DFT results

| crystal | space group | theory | formation energy from the elements [eV per atom] |
|---|---|---|---|
| In4Al3P4Bi3 | R3m, no. 160 | r²SCAN | -0.2 |